Relaxed structures from a DFT study of P on In's site next to Sn on In's site in InP (F-43m)

They can include metastable forms and reference structures, such as a clean host or a free molecule. Learned potentials proposed many of the starting structures, and made any amorphous part.

A periodic cell (In126P129Sn, charge +3), relaxed in DD-r2SCAN (10.3% exact exchange):
256
Lattice="-11.784 11.784 11.784 11.784 -11.784 11.784 11.784 11.784 -11.784" pbc="T T T"
In 8.865 11.713 -8.86
In 11.719 8.86 -8.848
P 7.358 7.361 -7.358
P 13.25 7.415 -7.411
P 7.418 13.245 -7.419
P 10.314 10.313 -7.338
In 5.882 5.883 -5.881
In 11.779 5.915 -5.911
In 8.822 8.822 -5.869
In 5.919 11.778 -5.917
P 13.256 4.44 -4.438
P 4.411 7.354 -4.411
P 10.31 7.362 -4.414
P 7.363 10.312 -4.415
P 4.441 13.254 -4.438
In 11.785 2.959 -2.958
In 17.654 2.962 -2.962
In 14.728 5.898 -2.952
In 2.96 11.781 -2.959
In 5.898 14.729 -2.953
In 5.887 2.933 -2.933
In 2.937 5.892 -2.934
In 8.831 5.883 -2.943
In 5.886 8.833 -2.943
In 11.781 8.836 -2.935
In 8.833 11.783 -2.935
P 7.381 1.477 -1.475
P 13.249 1.48 -1.478
P 19.126 1.468 -1.469
P 4.373 4.372 -1.465
P 10.314 4.421 -1.476
P 16.2 4.42 -1.471
P 7.346 7.346 -1.473
P 1.477 7.378 -1.473
P 13.26 7.364 -1.472
P 4.422 10.313 -1.474
P 10.304 10.307 -1.469
P 1.48 13.246 -1.478
P 7.36 13.263 -1.469
P 4.415 16.208 -1.471
P 1.307 1.307 -1.3
In 5.94 0.007 0.007
In 11.784 0.003 0.003
In 14.719 2.947 -0.004
In 8.852 2.952 0.005
In 0.002 5.931 0
In 5.872 5.871 0.005
In 11.785 5.892 -0.004
In 2.952 8.849 0.006
In 8.825 8.828 -0.005
In -0.001 11.78 0.001
In 5.89 11.785 -0.001
In 2.947 14.716 -0.005
In 2.936 2.934 0.074
P 1.307 -1.3 1.307
P 22.275 1.278 1.278
P 7.381 -1.476 1.477
P 13.249 -1.478 1.48
P 19.126 -1.469 1.468
P 4.449 1.473 1.473
P 10.317 1.483 1.483
P 16.191 1.474 1.475
P 1.471 4.443 1.471
P 7.372 4.424 1.475
P 13.253 4.421 1.474
P -1.475 7.377 1.474
P 4.426 7.368 1.477
P 10.308 7.364 1.466
P 1.479 10.316 1.478
P 7.362 10.308 1.47
P -1.478 13.25 1.479
P 4.419 13.257 1.474
P 1.477 16.202 1.466
P -1.473 19.126 1.482
P 4.363 19.198 1.457
In 5.887 -2.934 2.934
In 14.719 -0.005 2.948
In 2.936 0.074 2.935
In 0.071 2.92 2.92
In 17.685 2.932 2.932
In -2.933 5.885 2.932
In 8.844 5.903 2.949
In 14.744 5.878 2.933
In 0.003 8.849 2.948
In 11.788 8.836 2.92
In 8.828 11.794 2.927
In -0.005 14.723 2.945
In 5.883 14.739 2.94
In 2.934 17.683 2.94
In 11.785 -2.959 2.959
In 17.654 -2.963 2.962
In 8.852 0.004 2.952
In 5.917 2.965 2.965
In 11.785 2.962 2.962
In 2.962 5.913 2.963
In 5.902 8.843 2.955
In -2.958 11.784 2.96
In 2.955 11.784 2.955
In -2.968 17.65 2.971
P 13.256 -4.438 4.44
P 4.373 -1.466 4.372
P 10.314 -1.476 4.422
P 16.2 -1.472 4.421
P 1.471 1.47 4.444
P 7.372 1.475 4.424
P 13.253 1.474 4.421
P -1.464 4.363 4.363
P 4.427 4.426 4.426
P 10.311 4.448 4.448
P 16.218 4.409 4.409
P -4.407 7.353 4.408
P 1.471 7.367 4.42
P 7.382 7.373 4.441
P 13.258 7.364 4.405
P -1.473 10.314 4.42
P 4.434 10.311 4.435
P 10.31 10.31 4.398
P -4.439 13.255 4.44
P 1.475 13.259 4.416
P 7.36 13.259 4.414
P -1.472 16.199 4.423
P 4.41 16.216 4.409
In 5.882 -5.881 5.883
In 11.779 -5.912 5.916
In 14.728 -2.952 5.899
In 2.937 -2.934 5.892
In 8.831 -2.943 5.884
In 0.002 0 5.931
In 5.872 0.005 5.871
In 11.786 -0.004 5.892
In -2.933 2.932 5.885
In 8.844 2.949 5.903
In 14.744 2.933 5.878
In 2.962 2.963 5.913
In -5.87 5.875 5.875
In 0.004 5.865 5.865
In 5.897 5.903 5.903
In 11.82 5.903 5.904
In -2.937 8.831 5.883
In 2.945 8.842 5.897
In 14.762 8.793 5.861
In 8.837 8.879 5.888
In -5.91 11.778 5.919
In 0 11.787 5.889
In 5.9 11.796 5.906
In 11.757 11.795 5.85
In -2.952 14.725 5.901
In 2.94 14.739 5.884
P 7.346 -1.473 7.346
P -1.469 7.343 7.344
P 7.358 -7.358 7.361
P 13.25 -7.411 7.415
P 4.411 -4.411 7.355
P 10.31 -4.414 7.363
P 1.477 -1.473 7.379
P 13.26 -1.472 7.364
P -1.475 1.474 7.377
P 4.426 1.477 7.368
P 10.309 1.466 7.364
P -4.407 4.408 7.354
P 1.471 4.42 7.367
P 7.382 4.441 7.373
P 13.259 4.405 7.364
P -7.344 7.359 7.359
P 4.423 7.371 7.372
P 10.334 7.434 7.434
P -4.408 10.312 7.362
P 1.468 10.31 7.362
P 7.397 10.319 7.411
P 13.252 10.303 7.358
P -1.468 13.26 7.363
P 4.411 13.259 7.363
P -4.433 16.192 7.373
In 8.822 -5.869 8.822
In 5.886 -2.943 8.833
In 11.781 -2.935 8.836
In 2.952 0.006 8.849
In 8.825 -0.005 8.828
In 0.003 2.947 8.849
In 11.788 2.92 8.836
In 5.902 2.955 8.843
In -2.937 5.883 8.831
In 2.945 5.897 8.842
In 14.762 5.861 8.793
In -5.855 8.824 8.824
In -0.001 8.825 8.826
In 5.878 8.848 8.848
In -2.929 11.782 8.837
In 2.929 11.789 8.834
In 8.834 11.865 8.829
In 11.719 -8.848 8.861
In 8.837 5.888 8.879
Sn 11.849 8.874 8.874
In -8.847 11.734 8.892
P 10.314 -7.338 10.313
P 7.363 -4.415 10.312
P 4.422 -1.475 10.313
P 10.304 -1.469 10.307
P 1.479 1.478 10.316
P 7.363 1.469 10.308
P -1.473 4.419 10.314
P 4.434 4.435 10.311
P 10.31 4.398 10.31
P -4.408 7.361 10.312
P 1.468 7.361 10.31
P 7.397 7.411 10.319
P 13.252 7.358 10.303
P -7.326 10.313 10.313
P -1.464 10.307 10.307
P 4.401 10.31 10.31
P 10.475 10.469 10.469
In 8.865 -8.86 11.713
In -8.847 8.892 11.735
In 5.919 -5.918 11.778
In 2.96 -2.959 11.781
In 8.833 -2.935 11.783
In -0.001 0.001 11.78
In 5.89 -0.001 11.785
In 8.828 2.926 11.794
In -2.958 2.96 11.784
In 2.955 2.954 11.785
In 11.757 5.85 11.796
In -5.91 5.918 11.778
In 0 5.888 11.787
In 5.9 5.905 11.796
In -2.929 8.836 11.782
In 2.929 8.834 11.789
P -11.753 11.78 11.78
In 5.851 11.783 11.783
In 8.834 8.829 11.865
P 7.418 -7.419 13.246
P 1.48 -1.478 13.247
P 4.441 -4.438 13.254
P 7.36 -1.47 13.263
P -1.478 1.479 13.25
P 4.419 1.474 13.257
P -4.439 4.44 13.255
P 1.475 4.416 13.259
P 7.36 4.414 13.259
P -1.468 7.362 13.26
P 4.411 7.363 13.259
In 5.898 -2.953 14.729
In 2.947 -0.005 14.716
In -0.005 2.945 14.723
In 5.883 2.94 14.739
In -2.951 5.901 14.725
In 2.94 5.884 14.739
P 4.415 -1.471 16.208
P 1.477 1.466 16.202
P -1.472 4.423 16.199
P 4.41 4.409 16.216
P -4.433 7.373 16.192
In -2.968 2.971 17.65
In 2.934 2.94 17.684
P -1.473 1.482 19.127
P 4.363 1.457 19.198

A periodic cell (In126P129Sn, charge +2, net moment 1 μB), relaxed in DD-r2SCAN (10.3% exact exchange):
256
Lattice="-11.784 11.784 11.784 11.784 -11.784 11.784 11.784 11.784 -11.784" pbc="T T T"
In 11.732 8.893 -8.875
In 8.897 11.735 -8.883
P 7.363 7.362 -7.361
P 13.241 7.423 -7.419
P 7.426 13.242 -7.423
P 10.317 10.32 -7.34
In 5.885 5.885 -5.886
In 11.781 5.92 -5.918
In 8.829 8.827 -5.877
In 14.72 8.846 -5.894
In 5.926 11.78 -5.924
P 13.256 4.441 -4.439
P 4.413 7.355 -4.413
P 10.31 7.362 -4.416
P 7.366 10.312 -4.417
P 4.445 13.25 -4.44
In 11.789 2.958 -2.959
In 2.96 11.782 -2.961
In 5.892 14.733 -2.951
In 2.936 5.889 -2.938
In 8.831 5.882 -2.946
In 14.737 5.89 -2.95
In 5.887 8.835 -2.946
In 11.782 8.833 -2.937
In 8.833 11.784 -2.936
P 13.255 1.478 -1.479
P 4.394 4.397 -1.466
P 10.315 4.419 -1.478
P 16.214 4.41 -1.475
P 1.475 7.377 -1.475
P 7.357 7.356 -1.476
P 13.264 7.359 -1.473
P 4.423 10.314 -1.476
P 10.306 10.307 -1.471
P 1.48 13.248 -1.478
P 7.359 13.265 -1.47
P 4.407 16.213 -1.474
P 1.361 1.378 -1.234
In 5.924 0.01 0.011
In 8.849 2.947 -0.003
In 14.732 2.942 -0.006
In 0.007 5.925 0.007
In 5.885 5.885 0.001
In 11.789 5.888 -0.005
In 2.949 8.849 0.001
In 8.831 8.832 -0.004
In 5.89 11.788 -0.001
In 11.779 11.783 -0.001
In 2.944 14.722 -0.005
P 0.08 0.1 0.1
In 2.965 2.971 0.084
P 1.361 -1.235 1.379
P -1.242 1.383 1.384
P 4.34 19.211 1.446
P 13.255 -1.48 1.479
P 4.46 1.488 1.489
P 10.314 1.47 1.47
P 16.206 1.467 1.468
P 7.374 4.423 1.467
P 13.261 4.415 1.469
P 1.486 4.465 1.491
P -1.476 7.376 1.476
P 4.428 7.375 1.471
P 10.314 7.364 1.465
P 1.471 10.315 1.472
P 7.366 10.313 1.469
P -1.479 13.251 1.483
P 4.418 13.261 1.473
P 1.471 16.207 1.462
In 8.849 -0.003 2.947
In 14.732 -0.007 2.943
In 11.79 2.939 2.94
In 17.692 2.93 2.931
In -2.937 5.886 2.936
In 8.847 5.895 2.937
In 14.748 5.878 2.931
In -0.002 8.849 2.949
In 5.898 8.847 2.946
In 11.789 8.835 2.927
In 2.943 11.788 2.943
In 8.831 11.796 2.933
In -0.004 14.729 2.945
In 5.885 14.742 2.942
In 2.929 17.69 2.937
In 11.789 -2.96 2.958
In 2.965 0.083 2.971
In 0.078 2.976 2.977
In 5.926 2.969 2.969
In 2.969 5.928 2.97
In -2.962 11.786 2.964
In -2.954 17.668 2.958
P 13.256 -4.44 4.442
P 4.394 -1.467 4.398
P 10.315 -1.478 4.42
P 16.214 -1.476 4.411
P 7.374 1.467 4.424
P 13.261 1.469 4.415
P -1.469 4.404 4.405
P 4.426 4.426 4.427
P 10.308 4.413 4.414
P 16.221 4.406 4.407
P -4.412 7.357 4.412
P 1.467 7.376 4.426
P 7.37 7.359 4.417
P 13.263 7.358 4.402
P -1.476 10.316 4.424
P 4.416 10.311 4.415
P 10.309 10.308 4.402
P -4.446 13.251 4.448
P 1.475 13.263 4.417
P 7.362 13.264 4.416
P -1.474 16.203 4.42
P 4.408 16.22 4.408
P 1.486 1.49 4.466
In 5.885 -5.887 5.886
In 11.781 -5.918 5.921
In 14.737 -2.95 5.89
In 8.831 -2.947 5.883
In 0.007 0.007 5.926
In 5.885 0.001 5.886
In 11.789 -0.006 5.889
In -2.937 2.935 5.887
In 8.847 2.937 5.896
In 14.748 2.93 5.878
In 2.969 2.97 5.929
In -5.878 5.879 5.88
In 0.002 5.889 5.89
In 5.895 5.899 5.9
In 11.819 5.858 5.858
In -2.944 8.836 5.888
In 2.942 8.847 5.896
In 14.742 8.804 5.877
In 8.822 8.857 5.866
In -5.926 11.78 5.928
In 0.002 11.789 5.891
In 5.88 11.794 5.88
In 11.755 11.791 5.87
In -2.952 14.728 5.898
In 2.945 14.74 5.888
P 10.309 7.34 7.341
P 7.363 -7.361 7.363
P 13.241 -7.42 7.424
P 4.412 -4.414 7.356
P 10.31 -4.417 7.362
P 1.475 -1.476 7.377
P 7.357 -1.477 7.356
P 13.264 -1.474 7.36
P -1.476 1.475 7.377
P 4.428 1.47 7.375
P 10.314 1.464 7.364
P -4.412 4.411 7.357
P 1.467 4.425 7.376
P 7.37 4.416 7.359
P 13.263 4.401 7.359
P -7.353 7.361 7.361
P -1.475 7.361 7.362
P 4.41 7.362 7.363
P -4.418 10.313 7.366
P 1.471 10.316 7.367
P 7.347 10.298 7.352
P 13.223 10.282 7.378
P 10.304 13.248 7.367
P -1.471 13.261 7.363
P 4.42 13.262 7.364
P -4.437 16.189 7.372
In 8.829 -5.878 8.828
In 5.887 -2.947 8.835
In 11.783 -2.937 8.833
In 2.949 0 8.85
In 8.831 -0.005 8.833
In 5.898 2.945 8.847
In 11.789 2.926 8.836
In -2.944 5.888 8.836
In 2.942 5.895 8.848
In 14.742 5.877 8.805
In -5.873 8.83 8.831
In 0.002 8.834 8.835
In 5.872 8.833 8.834
Sn 11.743 8.807 8.808
In -2.935 11.783 8.836
In 2.943 11.789 8.837
In 8.829 11.759 8.801
In -5.909 14.714 8.848
In 5.902 14.725 8.836
In 11.732 -8.875 8.894
In -0.002 2.948 8.85
In 8.822 5.866 8.858
In -8.897 11.742 8.926
P 10.317 -7.341 10.32
P 7.366 -4.418 10.312
P 4.423 -1.476 10.315
P 10.306 -1.471 10.308
P 1.471 1.471 10.315
P 7.366 1.468 10.314
P -1.476 4.423 10.317
P 4.416 4.414 10.311
P 10.309 4.402 10.309
P -4.418 7.366 10.314
P 1.471 7.366 10.317
P 7.347 7.352 10.299
P 13.223 7.378 10.282
P -7.344 10.318 10.319
P -1.469 10.308 10.309
P 4.415 10.31 10.31
P 10.344 10.285 10.286
P 7.389 13.225 10.303
P -4.412 13.258 10.307
In 8.897 -8.884 11.736
In -8.897 8.925 11.742
In 5.926 -5.924 11.78
In 2.96 -2.961 11.783
In 8.833 -2.937 11.785
In 5.89 -0.001 11.788
In 11.779 -0.001 11.783
In 2.943 2.943 11.788
In 8.831 2.933 11.796
In -2.962 2.963 11.786
In -5.926 5.928 11.781
In 0.002 5.89 11.79
In 5.88 5.879 11.794
In 11.755 5.869 11.791
In -2.935 8.836 11.784
In 2.943 8.836 11.79
In 8.83 8.8 11.759
In 0.005 11.781 11.782
In 5.886 11.779 11.779
P 7.426 -7.424 13.242
P 1.48 -1.479 13.248
P 10.305 7.366 13.249
P 7.389 10.303 13.226
P 4.445 -4.44 13.251
P 7.359 -1.471 13.266
P -1.479 1.482 13.252
P 4.418 1.472 13.261
P -4.446 4.447 13.252
P 1.475 4.416 13.263
P 7.362 4.415 13.265
P -1.471 7.363 13.262
P 4.42 7.364 13.263
P -4.412 10.306 13.259
In 5.892 -2.951 14.734
In 2.944 -0.005 14.723
In -0.004 2.945 14.729
In 5.885 2.941 14.743
In -2.952 5.898 14.729
In 2.945 5.887 14.74
In -5.909 8.847 14.714
In 5.902 8.835 14.725
P 4.407 -1.474 16.213
P 1.471 1.462 16.207
P -1.474 4.42 16.204
P 4.408 4.407 16.221
P -4.437 7.372 16.19
In 2.929 2.937 17.691
In -2.954 2.957 17.669
P 4.34 1.445 19.211

A periodic cell (In126P129Sn, charge +1), relaxed in DD-r2SCAN (10.3% exact exchange):
256
Lattice="-11.784 11.784 11.784 11.784 -11.784 11.784 11.784 11.784 -11.784" pbc="T T T"
P 7.37 7.378 -7.356
P 10.314 10.314 -7.374
In 5.909 5.902 -5.874
In 11.789 5.896 -5.888
In 8.868 8.831 -5.897
In 14.733 8.832 -5.895
In 5.894 11.814 -5.896
In 8.81 14.749 -5.91
P 7.382 4.471 -4.361
P 4.493 7.393 -4.357
P 10.34 7.395 -4.405
P 16.204 7.36 -4.422
P 7.416 10.356 -4.398
In 5.894 14.734 -2.975
In 5.898 2.946 -2.942
In 17.666 2.954 -2.945
In 2.958 5.903 -2.94
In 8.903 5.938 -2.902
In 14.71 5.911 -2.947
In 5.955 8.893 -2.87
In 11.735 8.95 -2.921
Sn 8.945 11.76 -2.922
In 2.952 17.669 -2.947
P 13.256 1.473 -1.471
P 19.141 1.479 -1.474
P 4.408 4.405 -1.476
P 10.306 4.394 -1.467
P 16.186 4.433 -1.476
P 13.226 7.417 -1.501
P 4.396 10.306 -1.467
P 7.416 13.236 -1.517
P 1.473 13.256 -1.47
P 4.436 16.187 -1.474
P 1.48 19.14 -1.471
P 10.153 10.224 -1.386
P 7.449 7.434 -1.295
In 11.737 5.945 -0.065
In 5.955 11.708 -0.055
In 11.735 11.759 -0.112
In 17.664 0.014 0
In 2.936 2.936 0.004
In 8.824 2.926 0.014
In 14.696 2.979 0
In 5.862 5.857 0.025
In 2.926 8.82 0.019
In 14.722 8.843 -0.005
In 2.979 14.695 0
In 0.015 17.661 0.003
P 8.076 8.07 0.769
P 10.14 7.44 1.399
P 7.449 10.134 1.405
P 13.226 10.339 1.421
P 4.493 13.196 1.446
P 7.365 -1.475 1.474
P 13.264 -1.475 1.482
P 19.143 -1.467 1.467
P 4.413 1.465 1.474
P 10.314 1.465 1.475
P 16.179 1.492 1.468
P 22.092 1.474 1.467
P 1.465 4.416 1.471
P 7.357 4.395 1.485
P 13.196 4.477 1.456
P -1.474 7.365 1.473
P 4.399 7.354 1.485
P 1.468 10.315 1.474
P -1.475 13.26 1.478
P 1.497 16.178 1.469
P 7.37 16.194 1.46
P -1.467 19.142 1.47
P 4.422 19.144 1.471
P 1.472 22.093 1.471
In 17.681 -2.941 2.944
In 2.943 -0.007 2.948
In 8.84 -0.007 2.949
In 20.621 0 2.934
In -0.007 2.945 2.94
In 11.779 2.95 2.939
In 17.66 2.96 2.933
In 14.71 5.909 2.93
In -0.006 8.841 2.948
In 11.737 8.903 2.893
In 8.903 11.741 2.901
In 2.958 11.779 2.935
In 0.002 14.731 2.949
In 5.909 14.712 2.936
In 2.954 17.665 2.943
In 0.006 20.614 2.94
In 11.798 -2.949 2.961
In 14.736 0.001 2.954
In 5.883 2.927 2.957
In 2.928 5.882 2.956
In 8.819 5.859 2.979
In 5.862 8.813 2.981
In -2.951 11.796 2.957
In -2.942 17.68 2.95
P 13.281 -4.414 4.445
P 4.419 -1.476 4.418
P 10.313 -1.478 4.422
P 16.22 -1.472 4.436
P 1.47 1.48 4.417
P 7.368 1.464 4.423
P 13.255 1.477 4.413
P 19.144 1.481 4.403
P -1.474 4.418 4.42
P 4.417 4.417 4.421
P 10.316 4.404 4.434
P 16.184 4.432 4.406
P 1.465 7.367 4.422
P 7.357 7.353 4.443
P 13.196 7.382 4.362
P -1.477 10.315 4.419
P 4.408 10.314 4.433
P 10.306 10.305 4.444
P 7.382 13.199 4.367
P -4.418 13.276 4.44
P 1.485 13.255 4.408
P -1.471 16.208 4.427
P 4.431 16.185 4.407
P 1.478 19.143 4.415
In 8.836 -2.952 5.891
In 14.764 -2.946 5.928
In 0.021 -0.016 5.876
In 5.895 -0.007 5.893
In 11.783 0 5.889
In 2.949 2.944 5.894
In 8.834 2.935 5.903
In 14.72 2.956 5.882
In -0.007 5.898 5.894
In 5.883 5.881 5.912
In 11.779 5.9 5.888
In 17.66 5.905 5.878
In -2.951 8.842 5.89
In 2.936 8.834 5.903
In 8.824 8.824 5.913
In 14.696 8.838 5.859
In 0.004 11.786 5.884
In 5.898 11.78 5.892
In 2.95 14.728 5.889
In 8.837 14.701 5.865
In -2.947 14.757 5.921
In 5.893 17.667 5.887
P 16.179 7.37 7.346
P 7.366 16.182 7.347
P 13.269 -7.354 7.367
P 10.309 -4.424 7.362
P 1.486 -1.464 7.359
P 7.366 -1.478 7.366
P 13.257 -1.476 7.366
P -1.472 1.485 7.353
P 4.431 1.478 7.36
P 10.315 1.467 7.371
P 16.194 1.476 7.362
P -4.424 4.435 7.358
P 1.47 4.422 7.358
P 7.368 4.415 7.374
P 13.255 4.425 7.361
P -1.476 7.371 7.365
P 4.413 7.364 7.373
P 10.314 7.363 7.373
P -4.427 10.312 7.359
P 1.469 10.317 7.369
P 7.363 10.313 7.374
P 13.257 10.309 7.365
P -7.36 13.262 7.365
P -1.474 13.256 7.363
P 4.424 13.257 7.36
P 1.474 16.202 7.364
In 11.788 -8.83 8.836
In 8.833 -5.902 8.826
In 5.89 -2.948 8.838
In 11.776 -2.947 8.837
In 2.959 0.01 8.828
In 8.835 -0.003 8.841
In 14.715 0.006 8.833
In 5.895 2.946 8.846
In 11.783 2.95 8.838
In -2.947 5.904 8.838
In 2.943 5.89 8.845
In 8.84 5.89 8.845
In -5.904 8.838 8.824
In -0.001 8.84 8.841
In 5.889 8.838 8.845
In 11.789 8.835 8.844
In -8.834 11.785 8.836
In -2.947 11.778 8.834
In 2.95 11.786 8.838
In 8.837 11.788 8.844
In 0.007 14.72 8.83
In 0.021 2.962 8.854
P 10.307 -7.365 10.307
P 7.366 -4.424 10.305
P 13.252 -4.42 10.307
P 4.417 -1.471 10.309
P 10.308 -1.475 10.314
P 1.486 1.479 10.302
P 7.366 1.472 10.316
P -1.47 4.428 10.308
P 4.419 4.42 10.315
P 10.313 4.416 10.317
P -4.425 7.371 10.306
P 1.472 7.367 10.314
P 7.365 7.364 10.313
P -7.367 10.308 10.309
P -1.473 10.31 10.313
P 4.417 10.313 10.315
P 10.311 10.309 10.312
P -4.421 13.249 10.309
In 8.833 -8.835 11.781
In 5.886 -5.887 11.778
In 11.778 -5.894 11.781
In 8.832 -2.948 11.786
In 5.89 0 11.786
In 11.776 0.001 11.785
In 2.949 2.949 11.79
In 8.836 2.947 11.79
In -2.916 2.951 11.792
In -5.887 5.894 11.78
In 0.006 5.899 11.793
In 5.893 5.893 11.787
In -8.836 8.834 11.784
In -2.945 8.838 11.787
In 2.948 8.838 11.788
In 8.839 8.836 11.784
In -5.895 11.777 11.784
In 0.004 11.778 11.787
In 11.783 11.782 11.782
P 4.413 -4.412 13.25
P -1.444 1.46 13.227
P 7.361 -7.36 13.253
P 7.366 -1.467 13.262
P 4.42 1.476 13.262
P 1.478 4.423 13.264
P 7.365 4.423 13.264
P -1.467 7.368 13.265
P 4.422 7.367 13.263
In 8.833 -5.89 14.728
In 5.886 -2.94 14.725
In 2.926 0.001 14.711
In 0.005 2.943 14.727
In 5.893 2.951 14.739
In -2.942 5.888 14.727
In 2.954 5.896 14.741
In -5.891 8.835 14.729
P 7.361 -4.414 16.198
P 4.402 -1.47 16.189
P 1.474 1.475 16.204
P -1.471 4.412 16.198
P 4.431 4.431 16.221
P -4.419 7.358 16.199
In 0.007 0.008 17.686
In 5.882 0 17.668
In 2.95 2.95 17.678
In 0.002 5.889 17.675
P -1.474 1.475 19.15
P 1.469 1.47 22.09
